Ba2Ag5AsSe5S [Cm]; HSE06; calculated Eg (direct) 1.095 eV; hole eff. mass (directional harmonic avg.) 0.950 m_0
MnCo [Pmma], +1% biaxial strain in the (001) plane; r2SCAN; largest Co–ligand distance in the first coordination shell 2.457 angstrom; ε⊥ (normal to the (001) plane) -0.590 %
In4SnGeS2 [I-4]; TPSS; average volume per atom 30.2 Å³/atom
ordered AgBr0.5Cl1.5 [Pm]; v2-sregTM; density of states within about 0.4 eV of the Fermi energy 0.655 states/eV per atom
SrCu3Ag2 [Imm2]; r2SCAN; density of states within about 0.4 eV of the Fermi energy 0.382 states/eV per atom; highest Γ-point phonon frequency of the simulation cell 232.3 cm-1; mixing enthalpy with respect to F-43m SrAg5 and F-43m SrCu5 61.21 meV per atom
La2Zr2O7 (lanthanum zirconate) [C2/m]; r2SCAN+D3(BJ)-ATM; one-third of the trace of the high-frequency dielectric tensor 3.610; orientationally averaged refractive index in the long-wavelength limit 1.900
LaZr2Ir2 [I4/mmm]; r2SCAN; basal-plane ρe-ph at 300 K 31.68 uOhm cm; ρph(300 K) along c 53.63 uOhm cm; electron-phonon mass enhancement parameter λ 0.410; electron mean free path at 300 K 4.919 nm
BaIr2Cd [R-3m]; HSE06 (remark: doubtful); Fermi velocity averaged over the Fermi surface 6.823 10⁵ m/s
In3Al3Sb2As4 [P3m1], at 2 GPa; PET-OMAD-S+D3(BJ) (machine-learned potential) (remark: without LO-TO splitting); highest-frequency Γ mode without LO–TO splitting 379 cm-1
ScTi2PdN [I4/mcm]; SevenNet-0 (machine-learned potential); single-crystal elastic constant C11 226.1 GPa; single-crystal elastic constant C12 131.0 GPa; single-crystal elastic constant C13 105.8 GPa; single-crystal elastic constant C33 206.7 GPa; single-crystal elastic constant C44 -11.27 GPa
Ir4Ni [R-3m], (0001) in-plane biaxial strain of -3%, no out-of-plane cell relaxation; r2SCAN; mean nearest-neighbor separation 2.568 angstrom; shortest center-to-vertex distance in the Ir coordination polyhedron 2.535 angstrom; largest Ir–ligand distance in the first coordination shell 2.698 angstrom
PdIn2 [Fm-3m]; PBEsol (remark: without LO-TO splitting); highest-frequency Γ mode without LO–TO splitting 154 cm-1